Calculations on FeCsF4 in No. 189 with r2SCAN meta-GGA yield an energy of formation of -2.8 eV per atom. With r2SCAN meta-GGA, we obtain for InRb2CsF6 in No. 15 an energy of formation of -3.0 eV per atom. With r2SCAN+rVV10, we obtain for Cs3Mg2ZnBi3 in Pmmn an energy of formation of -0.5 eV per atom. With r2SCAN+rVV10, we obtain for TiRbBr3 in No. 63 an energy of formation of -1.7 eV per atom. With r2SCAN meta-GGA, we obtain for NiCeC2 in No. 9 (non-spin-polarized) an energy of formation of -0.3 eV per atom. Calculations on TlCaBr3 in Pnma with r2SCAN+rVV10 yield an energy of formation of -1.8 eV per atom. Calculations on CaSc3ZrSi5 in Ama2 with DFT (PBE) yield an energy of formation of -0.7 eV per atom. Calculations on MnNa2GeO4 in No. 7 with r2SCAN+rVV10 yield an energy of formation of -2.0 eV per atom.